{"compound": "NbMnCoGa", "space_group": "I-4m2", "method": "DFT-r2SCAN", "distance between the nearest manganese and gallium atoms [Å]": 2.61, "distance between the nearest niobium and cobalt atoms [Å]": 2.61, "distance between the nearest niobium and manganese atoms [Å]": 2.61}
{"compound": "ScCo6Ge4", "space_group": "P-6m2", "method": "DFT-r2SCAN", "distance between the nearest cobalt and germanium atoms [Å]": 2.30, "distance between the nearest scandium and germanium atoms [Å]": 2.86}
{"compound": "Na6HgTe4", "space_group": "Imm2", "method": "r2SCAN+rVV10", "distance between the nearest mercury and tellurium atoms [Å]": 2.73, "distance between the nearest sodium and tellurium atoms [Å]": 2.97}
{"compound": "TlPt(SO4)2", "space_group": "C2/m", "method": "DFT-r2SCAN", "distance between the nearest sulfur and oxygen atoms [Å]": 1.45, "distance between the nearest platinum and oxygen atoms [Å]": 2.03, "distance between the nearest thallium and oxygen atoms [Å]": 2.96}